Computed values

TiSi [Pnma, #62], K_Si
functional: DFT-r2SCAN
K Bader charge: 0.41 e
μ(K): 0 μ_B
relaxation volume: 14.3 Å³
shortest K-Ti interatomic distance: 2.35 Å
shortest K-Si interatomic distance: 2.89 Å